1. the aqueous cleavage of the Si-O bond of Si(OH)3-OSi(OH)3 (a cluster model of SiO2) by OH⁻, 6 further explicit waters, etchant at 1 mol/L, associative path: LC-ωPBE-D3(BJ)/SMD//B3LYP-D4 (remark: this method missed its lab check; the change with temperature is unreliable) log₁₀(k_TST/s⁻¹) per bond (80 °C, [etchant] = 1 M) 3.7
2. breaking of the Ge–F bond in Ge(OH)₃-F by aqueous OH⁻, plus 3 explicit H2O, etchant conc. 1 M, proceeding associatively: PBE0-D3(BJ)/SMD//B3LYP-D4 (remark: this method missed its lab check; the change with temperature is unreliable) log₁₀(k_TST/s⁻¹) per bond (80 °C, [etchant] = 1 M) 8.7
3. breaking of the Hf-O bond by aqueous F⁻ in hafnium silicate modeled as the cluster Hf(OH)₃-OSi(OH)₃, 3 additional explicit water molecules, 1 M etchant, pathway in which the metal first binds the incoming group: r²SCAN-D4/SMD//B3LYP-D4 (remark: this method missed its lab check; the change with temperature is unreliable; the metal has fewer neighbors than in many solids, so may react far more easily than its film; the metal may hold too few waters; ωB97M-V's barriers on metals are below measured ones; forms with a further bridge, which can be much lower, were left out) log₁₀(k_TST/s⁻¹) per bond (80 °C, [etchant] = 1 M) 5.9
4. OH⁻-induced splitting of GeH₃-SnH₃ (GeSn model cluster) at its Ge–Sn bond under aqueous conditions, direct mechanism with no adduct intermediate, 3 additional explicit waters, etchant concentration 1 mol/L: PBE0-D3(BJ)/SMD//B3LYP-D4 (remark: this method missed its lab check; the change with temperature is unreliable) log₁₀(k_TST/s⁻¹) per bond (80 °C, [etchant] = 1 M) -3.7
5. wet-etch step in which HF in water breaks the Ge-S bond of the GeS₂ cluster model GeH₂(OH)-SGeH₃, plus 3 explicit H2O, etchant conc. 1 M, proceeding associatively: PBE0-D3(BJ)/SMD//B3LYP-D4 (remark: this method missed its lab check; the change with temperature is unreliable) log₁₀(k_TST/s⁻¹) per bond (80 °C, [etchant] = 1 M) 1.6
6. Nb-N bond-breaking reaction in wet etching of an oxidized niobium nitride surface (modeled as the cluster NbO(OH)₂-NHNbO(OH)₂) by aqueous H₃PO₄, 3 additional explicit water molecules, 1 M etchant, pathway in which the metal first binds the incoming group: r²SCAN-D4/SMD//B3LYP-D4 (remark: this method missed its lab check; the change with temperature is unreliable; another path, with a much lower barrier, may be taken instead; the metal has fewer neighbors than in many solids, so may react far more easily than its film; the metal may hold too few waters; ωB97M-V's barriers on metals are below measured ones; forms with a further bridge, which can be much lower, were left out) log₁₀(k_TST/s⁻¹) per bond (80 °C, [etchant] = 1 M) 9.5, log₁₀(k_TST/s⁻¹) per bond (160 °C, [etchant] = 1 M) 10.1
7. aqueous Si(CH₃)(OH)₂-NHSiH₃ + HF + H₃O⁺ reaction (Si–N cleavage, SiCN cluster model), 3 extra explicit H2O, [preassociated etchant] = 1 M, associative mechanism: LC-ωPBE-D3(BJ)/SMD//B3LYP-D4 (remark: this method missed its lab check; the change with temperature is unreliable; ωB97M-V's Si-N barriers are far below those from measured etch rates) base-10 logarithm of the per-bond Eyring rate in s⁻¹ at 80 °C and a pre-associated etchant concentration of 1 mol L⁻¹ 7.8
8. wet-etch step in which NH₃ in water breaks the Si-O bond of the SiO₂ cluster model Si(OH)₂F-OSiH₃, plus 3 explicit H2O, etchant conc. 1 M, proceeding associatively: ωB97M-V/C-PCM//B3LYP-D4 (remark: this method missed its lab check; the change with temperature is unreliable) log₁₀(k_TST/s⁻¹) per bond (80 °C, [etchant] = 1 M) -4.1
9. wet-etch step in which HCl in water breaks the Mo-O bond of the MoO₃ cluster model MoO₂(OH)-OMoO₂OH, microsolvated by 3 additional H2O, c(preassociated etchant) = 1 mol/L, entering ligand first adds to the metal center: r²SCAN-D4/SMD//B3LYP-D4 (remark: this method missed its lab check; the change with temperature is unreliable; the metal has fewer neighbors than in many solids, so may react far more easily than its film; the metal may hold too few waters; ωB97M-V's barriers on metals are below measured ones; forms with a further bridge, which can be much lower, were left out) base-10 logarithm of the per-bond Eyring rate in s⁻¹ at 80 °C and a pre-associated etchant concentration of 1 mol L⁻¹ 0.7
10. aqueous cleavage of the Si-H bond of Si(SiH3)(NH2)(OH)-H (a cluster model of silicon with nitrogen) by HF2⁻, plus 3 explicit H2O, etchant conc. 1 M, proceeding associatively: r²SCAN-D4/SMD//B3LYP-D4 (remark: this method missed its lab check; the change with temperature is unreliable; probably overstates the barrier, as another protonated group would leave first) log₁₀(k_TST/s⁻¹) per bond (80 °C, [etchant] = 1 M) 1.4
11. aqueous cleavage of the Si-O bond of Si(OH)3-OH by water (helped by H3PO4), plus 3 explicit H2O, etchant conc. 1 M, proceeding associatively: PBE0-D3(BJ)/SMD//B3LYP-D4 (remark: this method missed its lab check; the change with temperature is unreliable) log₁₀(k_TST/s⁻¹) per bond (80 °C, [etchant] = 1 M) -0.1, log₁₀(k_TST/s⁻¹) per bond (160 °C, [etchant] = 1 M) 0.3
12. H₃O⁺-mediated Y–O bond hydrolysis in YCl₂(H₂O)–OY(OH)₂(H₂O) (Y₂O₃ cluster model) in aqueous solution, hydrolytic pathway, 1 M etchant, 3 added explicit waters: LC-ωPBE-D3(BJ)/SMD//B3LYP-D4 (remark: this method missed its lab check; the change with temperature is unreliable; the metal has fewer neighbors than in many solids, so may react far more easily than its film; the metal may hold too few waters; ωB97M-V's barriers on metals are below measured ones; forms with a further bridge, which can be much lower, were left out) log₁₀(k_TST/s⁻¹) per bond (80 °C, [etchant] = 1 M) 4.4, log₁₀(k_TST/s⁻¹) per bond (160 °C, [etchant] = 1 M) 5.7
13. Si–N bond-breaking reaction between H₃PO₄ and Si(NH₂)₂(OH)-NH₂ (silicon nitride in the cluster approximation) under aqueous conditions, plus 3 explicit H2O, etchant conc. 1 M, proceeding associatively: LC-ωPBE-D3(BJ)/SMD//B3LYP-D4 (remark: this method missed its lab check; the change with temperature is unreliable; ωB97M-V's Si-N barriers are far below those from measured etch rates) log₁₀(k_TST/s⁻¹) per bond (80 °C, [etchant] = 1 M) 5.8, log₁₀(k_TST/s⁻¹) per bond (160 °C, [etchant] = 1 M) 7.3
14. aqueous cleavage of the Ti-N bond of Ti(OOH)(OH)2-NHTi(OH)3 (a cluster model of titanium nitride in peroxide) by HO2⁻ (keeping its O-O bond), 3 additional explicit water molecules, 1 M etchant, pathway in which the metal first binds the incoming group: LC-ωPBE-D3(BJ)/SMD//B3LYP-D4 (remark: this method missed its lab check; the change with temperature is unreliable; the metal has fewer neighbors than in many solids, so may react far more easily than its film; the metal may hold too few waters; ωB97M-V's barriers on metals are below measured ones; forms with a further bridge, which can be much lower, were left out) log₁₀(k_TST/s⁻¹) per bond (80 °C, [etchant] = 1 M) 7.9
15. aqueous oxidation of the Si-Si bond of SiF-Si under the dimer of a nine-atom cage cut from Si(100) and capped with H (a cluster model of silicon) by peracetic acid, 3 additional explicit water molecules, 1 M etchant, stepwise oxidation: PBE0-D3(BJ)/SMD//B3LYP-D4 (remark: this method missed its lab check; the change with temperature is unreliable) log₁₀(k_TST/s⁻¹) per bond (80 °C, [etchant] = 1 M) 1.3
16. acidic Si–C hydrolysis (cluster: Si(OH)₂F-CH₃, model for: low-k SiCOH, etchant: aq. H₃O⁺), plus 3 explicit H2O, etchant conc. 1 M, proceeding associatively: ωB97M-V/C-PCM//B3LYP-D4 (remark: this method missed its lab check; the change with temperature is unreliable; probably too high, as the hydronium must stay beside the bond) log₁₀(k_TST/s⁻¹) per bond (80 °C, [etchant] = 1 M) -18.1, log₁₀(k_TST/s⁻¹) per bond (160 °C, [etchant] = 1 M) -14.3